Calculated properties

PET-OMAD-S (machine-learned potential) run on trigonal ordered InP0.5Sb0.5 (11-20) (P3m1), 6.6 Å film finished: surface energy γ = 0.44 J/m2
RPBE run on VMnAlC (P-6m2) finished: near-Fermi-level density of states (DOS, window half-width ≈ 0.4 eV) = 0.722 states/eV per atom, spin polarisation of the electronic states near the Fermi level = 4.47 %, maximum local spin moment = 1.337 Bohr magnetons